Task: estimate the GGA-PBE result for LuIn2GaO6 (space group R3).
Answer: shear modulus (Hill average) 64.48 GPa, Young's modulus (Hill average) 170.4 GPa, elastic constant C11 273.1 GPa, elastic constant C12 136.6 GPa, elastic constant C13 102.7 GPa and elastic constant C33 220.9 GPa

Q: What does SevenNet-0 (machine-learned potential) give for ordered Hg0.25Mg0.75S0.5Se0.5 (space group P3m1)?
A: The shear modulus (Hill average) is 15.30 GPa, the Young's modulus (Hill average) is 41.42 GPa, the elastic constant C11 is 68.61 GPa, the elastic constant C12 is 40.18 GPa, the elastic constant C13 is 30.58 GPa and the elastic constant C33 is 84.43 GPa.

Q: What does PET-OMat-S (machine-learned potential) give for V2TaWC4 (space group C2/m)?
A: The shear modulus (Hill average) is 174.5 GPa, the Young's modulus (Hill average) is 436.6 GPa, the Poisson's ratio (Hill average) is 0.251, the longitudinal speed of sound in a polycrystal is 7.008 km/s, the transverse speed of sound in a polycrystal is 4.042 km/s and the elastic Debye temperature is 620.2 K.

Task: estimate the PET-OMat-S (machine-learned potential) result for TaWGe2Si2 (space group C2).
Answer: shear modulus (Hill average) 96.48 GPa, Young's modulus (Hill average) 244.4 GPa, Poisson's ratio (Hill average) 0.266, longitudinal speed of sound in a polycrystal 5.404 km/s, transverse speed of sound in a polycrystal 3.050 km/s and elastic Debye temperature 408.6 K